bare W(110), tricarbonyl(trimethylenemethane)ruthenium adsorbed on a full inhibitor layer of butanethiol (bound by BuSH → C4H9S* + ½ H2; 6.1 per nm²), less one molecule per cell,, 1.48 nm² cell | r2SCAN+rVV10 (remark: the reference layer relaxed to a lower form) | d_min(O_molecule–C_inhibitor) 3.08 Å | precursor Ru height relative to the top of the undisturbed layer (highest heavy atom) 1.9 Å | sum of the Bader net atomic charges over the adsorbed molecule -0.01 e
clean (0001) surface of ruthenium, tricarbonyl(trimethylenemethane)ruthenium adsorbed on a full inhibitor layer of CF3C2H4SH (bound by CF3C2H4SH → C3H4SF3* + ½ H2; 5.7 per nm²), less one molecule per cell,, in-plane cell area 1.57 nm² | r2SCAN+rVV10 (remark: the reference layer relaxed to a lower form) | d_min(O_molecule–C_inhibitor) 2.88 Å | sum of the Bader net atomic charges over the adsorbed molecule 0.02 e